compound	case	functional	remark	result
β-phase Si3N4 (0001) surface functionalized with NH2 at 6.0 groups/nm² and NH at 6.0 groups/nm²	etch step (*N)2(*NH)Ti(NH2) + HF(g) → (*N)2(*NH)TiF + NH3(g) (HF replacing NH2; Ti in place of the reacting Si atom), 1.50 nm² cell	HSE06-D3(BJ)//r2SCAN+rVV10 with a CCSD(T) cluster correction	r2SCAN+rVV10 missed its lab check on barriers; a higher saddle may lie on the way; the saddle covers only a later part of the step	ΔE‡ relative to the initial state of the path 0.05 eV; transition-state energy relative to the separated reactants -1.23 eV; maximum energy increase from any state to any later state along the reaction path, counting desorption 0.22 eV
hydroxylated α-cristobalite SiO2(101) with 4.9 single silanols per nm²	reaction O-H* + SbCl3 → O-SbCl2* + HCl (first ligand exchange), 1.63 nm² cell	HSE06-D3(BJ)//r2SCAN+rVV10	r2SCAN+rVV10 missed its lab check on barriers	highest minimum-to-saddle barrier 0.62 eV; transition-state energy relative to the separated reactants -0.17 eV; barrier for the back reaction out of an intermediate 0.13 eV; energetic span δE, max(E_j − E_i) with state j after state i, desorption included 0.90 eV